Computed values

| crystal | method | remark | distance to the nearest Rh atom (at its lowest site) [Å] | height above the clean surface's outermost atom (at its lowest site) [Å] | Bader charge (at its lowest site) [e] | magnitude of its Hirshfeld spin moment (at its lowest site) [μB] |
|---|---|---|---|---|---|---|
| single copper atom on the (100) face of rhodium | r2SCAN+rVV10 | the program warned about an electronic state | 2.51 | 1.62 | 0.16 | 0.00 |